[r2SCAN] a-InGaO (In:Ga = 1:1), O atom (bonded to 1 In and 2 Ga; 3.54 Å from the defect) at an O vacancy (charge 0; the missing O was bonded to 1 In and 2 Ga; nearest metals Ga at 1.6 Å, In at 2.2 Å, Ga at 3.1 Å, Ga at 3.7 Å and In at 3.8 Å) (remark: not checked against measurements; a learned potential made the glass; with the core hole its sign may differ): initial-state contribution to the O 1s binding energy shift from the average over O atoms in the defect-free film = 0.09 eV, change in the atom's initial-state O 1s binding energy on introducing the defect = 0.05 eV
[PBEsol with spin–orbit coupling + Boltzmann transport] SiC-capped bcc W(110), thin cap generated by melt-quench, 44 atoms/nm² layer, averaged over 2 samples, 114 Å² surface cell (remark: the same calculation in r2SCAN missed its lab check; a learned potential made the layer): fraction of drift momentum lost in surface scattering, 1 - p (0 if specular) = 0.709, resistivity size-effect coefficient per surface, Δρ × t, thick-film limit, average over current directions = 11.18 μΩ cm nm, Δρ·d per surface, thick-film limit, I ∥ [001] = 13.29 μΩ cm nm, Δρ·d per surface, thick-film limit, I ∥ [1-10] = 9.06 μΩ cm nm